formula, space group, case, measured, functional, remark, result
MgZnO2, "Cmmm, #65", "Mg_i^×, 32-site supercell, all Δμ = 0 relative to the elemental phases", -, PBE, doubtful: it includes the strain energy of another functional's geometry, E_f 0.78 eV
(11-20)-oriented PtNiAl3 surface, "P3m1, #156", thickness t = 4.1 Å, -, LDA, doubtful: it includes the strain energy of another functional's geometry, γ_surf 1.79 J/m^2
(111)-oriented vacancy-ordered double perovskite Cs2SnCl6 surface, -, thickness t = 12.4 Å, -, revTPSS, doubtful: it includes the strain energy of another functional's geometry, γ_surf 0.04 J/m^2
NaMo3Se3, P63/m, "Sr substituting for Na, 1 in 4", -, PBE, -, energy of substitution -1.01 eV
Ir, -, "film with its surfaces parallel to the (001) planes, ~10 Å thick, outermost Ir replaced by Co", -, PBEsol, -, calculated bandgap energy 0.00 eV
(100)-oriented GeSi5 surface, "I-4m2, #119", H-terminated 7.8 Å slab, -, LDA, -, ionisation energy 4.75 eV
(001)-oriented η-AuSn4 surface, "Ccce, #68", thickness t = 6.7 Å, -, PET-MAD-S 1.6 (machine-learned potential), -, γ_surf 0.41 J/m^2
Ge5Si, I-4m2, "(100) surface, 4.0 Å film, hydrogen-capped", -, PBE, -, excess energy per unit surface area vs. the bulk and free H2 molecules 0.293 J/m^2
Ga5Al3Se8, "P3m1, #156", "Si_Al (site 2 of 3), sublattice concentration 1/12", -, PBE+D3(BJ), doubtful, total spin magnetic moment of the cell 0.308 μ_B; max. atomic spin moment ms 0.039 μ_B
(110)-oriented Ni3Cu2Al5 surface, "P4/mmm, #123", thickness t = 6.2 Å, -, PBE, -, average distance from each atom to its closest neighbor 2.486 Å; extent of the slab's atomic coordinates along the surface normal 4.290 Å; minimum atomic pair distance r_min 2.413 Å
Cd5HgS3Te3, Pm, "neutral Te vacancy (site 2 of 3), 24-atom cell, from the pure elements", -, rSCAN, doubtful: it includes the strain energy of another functional's geometry, E_f 2.83 eV
Ti2N2ClBr, "Pmm2, #25", -, -, r2SCAN+rVV10, doubtful, me* 0.40 m0
W4S5Se3, "Cm, #8", "atomically thin sheet, 1-layer-thick film", -, PBE+D3(BJ), -, average distance from each atom to its closest neighbor 2.440 Å; out-of-plane distance between the outermost atoms 3.308 Å; unit-cell edge length a 5.548 Å; cell parameter along the b axis 6.406 Å
MnFeS2O8, "C2/m, #12", -, -, PBE, -, V/N 12.2 Å³ per atom
molybdomenite (PbSeO3), -, "Au_Pb, sublattice concentration 1/6", undoped PbSeO3 (P21/m): band gap = 3.17 eV, rVV10, -, calculated largest spacing between adjacent energy levels near the Fermi level 1.717 eV; calculated highest occupied to lowest unoccupied eigenvalue gap 0.264 eV
wurtzite InP, P63mc, "neutral P vacancy, 36-atom cell", -, PBEsol, doubtful, total spin magnetic moment of the cell 0.244 μ_B; max. atomic spin moment ms 0.013 μ_B